crystal  case  functional  remark  result
reaction Ru(tmm)(CO)3* → Ru(CO)3* + tmm* on Ru(10-15) precovered with 8.9 CO per nm²  1.69 nm² cell, tmm: trimethylenemethane  optB88-vdW//rev-vdW-DF2  the same calculation in rev-vdW-DF2 missed its lab check on clean surfaces' barriers; an adsorbed state may be short-lived; the saddle has no imaginary mode on a rigid slab  forward barrier Ea,fwd, referenced to the adsorbed reactant 0.69 eV
SiH3Cl* dissociation to SiH3* and Cl* on the Ni/Si-terminated NiSi(111) surface at a preadsorbed CO coverage of 8.6 nm⁻²  periodic surface cell of 1.16 square nanometres  r2SCAN+rVV10//rev-vdW-DF2  the same calculation in rev-vdW-DF2 missed its lab check on clean surfaces' barriers; the surface itself rearranges; the barrier may be too high, as the path starts above the reactants' lowest state; the layer rearranges into a higher form than its reference, and a lower one may exist  forward barrier Ea,fwd, referenced to the adsorbed reactant 2.31 eV
the reaction Pt(CH3)3(Cp)* → Pt(CH3)3* + (Cp)* on Si-terminated PtSi(011) (axes b < a < c) precovered with 5.7 I per nm²  1.58 nm² cell  r2SCAN+rVV10//rev-vdW-DF2  the same calculation in rev-vdW-DF2 missed its lab check on clean surfaces' barriers; the surface itself rearranges; the layer rearranges into a higher form than its reference, and a lower one may exist  forward barrier Ea,fwd, referenced to the adsorbed reactant 1.19 eV; ETS − E(gas-phase reactant) 0.67 eV
reaction Rh(C2H4)2(acac)* → Rh(C2H4)2* + acac* on Rh(111) precovered with 10.2 O per nm²  1.57 nm² cell, acac: acetylacetonate  optB88-vdW//rev-vdW-DF2  the same calculation in rev-vdW-DF2 missed its lab check on clean surfaces' barriers; includes a transfer of charge that depends on the cell, and is probably overstated  forward barrier Ea,fwd, referenced to the adsorbed reactant 1.72 eV
reaction Al(C2H5)3* → Al(C2H5)2* + C2H5* on Al/Ir-terminated IrAl(110) precovered with 3.9 C2H5 per nm²  periodic surface cell of 1.02 square nanometres  RPBE//rev-vdW-DF2  an adsorbed state may be short-lived; it may split as it lands; the reactant is unbound in this method, so this means little  forward barrier Ea,fwd, referenced to the adsorbed reactant 0.32 eV
CH3CHCH3* → CH3CHCH2* + H* on θ-CuAl2(101) (Al/Cu-terminated)  -  optB88-vdW//rev-vdW-DF2  the same calculation in rev-vdW-DF2 missed its lab check  forward barrier Ea,fwd, referenced to the adsorbed reactant 1.48 eV
reaction MoH2(EtCp)2* → MoH2(cyclo[C(CHCH3)CHCHCHCH])(EtCp)* + H* on Mo(110) precovered with 9.1 NH per nm²  periodic surface cell of 1.75 square nanometres  r2SCAN+rVV10//rev-vdW-DF2  the same calculation in rev-vdW-DF2 missed its lab check on clean surfaces' barriers; the layer rearranges into a higher form than its reference, and a lower one may exist; an adsorbate's ring lies on the surface, and has nearly left its metal; the layer has a lower arrangement that the search missed  forward barrier Ea,fwd, referenced to the adsorbed reactant 0.53 eV
TaF5(ads) → TaF4(ads) + F(ads) on Si-terminated TaSi2(10-12) at an F precoverage of 15.7 nm⁻²  periodic surface cell of 1.53 square nanometres  optB88-vdW//rev-vdW-DF2  the same calculation in rev-vdW-DF2 missed its lab check on clean surfaces' barriers; the surface itself rearranges; the layer rearranges into a lower form than its reference; an adsorbed state may be short-lived; it may split as it lands; the layer has a lower arrangement that the search missed; counts from the reactant's rearranged layer; the search may have missed a lower arrangement of the layer; may include a further rebuilding of the surface  forward barrier Ea,fwd, referenced to the adsorbed reactant 0.56 eV
RhCl3* → RhCl2* + Cl* on Si-terminated RhSi(011) (MnP type, b < a < c) with 15.2 H nm⁻² preadsorbed  periodic surface cell of 1.58 square nanometres  rev-vdW-DF2  this method missed its lab check on clean surfaces' barriers; an adsorbed state may be short-lived; the saddle has no imaginary mode on a rigid slab  forward barrier Ea,fwd, referenced to the adsorbed reactant 0.71 eV
dissociation of adsorbed IrCl(CO)3 into adsorbed Ir(CO)3 and Cl on O-precovered Ir(111) (7.8 O atoms per nm²)  periodic surface cell of 1.03 square nanometres  optB88-vdW//rev-vdW-DF2  the same calculation in rev-vdW-DF2 missed its lab check on clean surfaces' barriers  forward barrier Ea,fwd, referenced to the adsorbed reactant 0.79 eV; ETS − E(gas-phase reactant) -1.08 eV; transition-state energy relative to that on the clean surface, both referenced to the gas phase 2.00 eV
CO2* → CO* + O* on Al/Ru-terminated RuAl(110)  -  r2SCAN+rVV10//rev-vdW-DF2  the same calculation in rev-vdW-DF2 missed its lab check; the slab's lower magnetic state isn't used  forward barrier Ea,fwd, referenced to the adsorbed reactant 0.15 eV; ETS − E(gas-phase reactant) -0.65 eV
the reaction CCHCHCHC* → CHCHCHC* + C* on Pt(111)  -  rev-vdW-DF2  this method missed its lab check; the barrier may be too low, as DFT didn't follow the whole path  forward barrier Ea,fwd, referenced to the adsorbed reactant 1.64 eV